Computed values

When the recoil ejection of SiBr from the surface of Si(100)-(2×1), with one H on each dimer atom, then modified (H replaced by Br: 1.7 per nm²) (kick along the outward normal to the group SiBr as a whole, which has 3 Si-Si bonds to the surface and whose Si lies 2.08 Å below the highest atom, 1.18 nm² cell at 0 K, one trajectory after a recoil of 19.06 eV, the departing fragment being the kicked atoms with any ligands that hung on them, less any that have broken away) is calculated with r2SCAN molecular dynamics, the greatest force pulling the departing fragment back is 4.59 eV/Å and the Δz of the departing fragment at the maximum restoring force is 1.21 angstrom.
When the recoil ejection of AlCl from the surface of pristine Al(111) after an uptake of 4.8 Cl atoms nm⁻² (kick along the outward normal to the group fragment of 1 Al and 1 Cl as a whole with ligands that it shared with its neighbours, which has 9 Al-Al and 1 Cl-Al bonds to the surface and whose Al lies 5.60 Å below the highest atom, 0.83 nm² cell at 0 K, one trajectory after a recoil of 5.005 eV, the departing fragment being the kicked atoms with any ligands that hung on them, less any that have broken away) is calculated with r2SCAN molecular dynamics, the greatest force pulling the departing fragment back is 2.97 eV/Å and the Δz of the departing fragment at the maximum restoring force is 1.31 angstrom.
When the recoil ejection of InF from the surface of bare amorphous InGaZnO4 plus 7.7 HF/nm² (8.361 eV recoil of InF as a whole along the outward surface normal, 3 In-O and 2 In-F bonds to the surface, In 1.80 Å below the highest atom, 1.16 nm² cell, 0 K, single trajectory, departing fragment = kicked atoms plus any ligands still attached, minus any atoms that broke away) is calculated with r2SCAN molecular dynamics (remark: may be off, as the trajectory didn't conserve energy well; a learned potential made the glass), the greatest force pulling the departing fragment back is 5.06 eV/Å and the Δz of the departing fragment at the maximum restoring force is 1.27 angstrom.
We ran r2SCAN molecular dynamics on the recoil ejection of SiF2 from the surface of amorphous SiO2 with free surface OH in reconstructed form, with HF added at 5.5 per nm² (outward-normal kick to SiF2 (2× Si-O surface bonds, Si at −2.10 Å relative to the highest atom), 1.45 nm² cell area, 0 K, one trajectory, 19.89 eV recoil, fragment comprising the kicked atoms and ligands that remained bound to them, less any that dissociated) (remark: a learned potential made the glass) and found that its greatest force pulling the departing fragment back is 7.07 eV/Å and its Δz of the departing fragment at the maximum restoring force is 1.17 angstrom.